First-principles data

r2SCAN molecular dynamics gives the recoil ejection of N from the surface of bare tetragonal W2N(001), of the β-Mo2N type (kick along the outward normal to the N atom, which has 5 N-W bonds to the surface and is outermost, 1.46 nm² cell at 0 K, one trajectory after a recoil of 8.519 eV) a force pulling the N atom back toward the surface at 5.07 fs of 3.08 eV/Å, a force pulling the N atom back toward the surface at 10.66 fs of 4.29 eV/Å, a force pulling the N atom back toward the surface at 16.23 fs of 4.84 eV/Å, a force pulling the N atom back toward the surface at 25.42 fs of 2.60 eV/Å, a force pulling the N atom back toward the surface at 39.46 fs of 0.95 eV/Å and a force pulling the N atom back toward the surface at 59.11 fs of 0.23 eV/Å.